Within B2GP-PLYP-D3(BJ)//ωB97X-D3(BJ), the gas-phase ion-pair formation e⁻ + Al(hfac) → Al⁺ + hfac⁻ + e⁻ (hfac: hexafluoroacetylacetonato) (remark: not checked against measurements) is found to have a thermodynamic threshold (T = 0 K) of 7.13 eV.
The etch step (*Si)2(*SiH)Si(NH2) + H2O(g) + H2O(g) → (*Si)2(*SiH)Si(OH) + H2O(g) + NH3(g) (H2O replacing NH2, with a second H2O as the proton's relay) on dimerized Si(100)-(2×1) with one NH<sub>2</sub> at the same end of every dimer in the row and one H at the opposite end (1.18 nm² cell) was studied in r2SCAN+rVV10 (remark: this method missed its lab check on barriers), where its activation energy from the adsorbed state equals 0.90 eV, its TS energy relative to isolated reactants equals -0.26 eV and its transition-state energy relative to the adsorbed products equals 0.86 eV.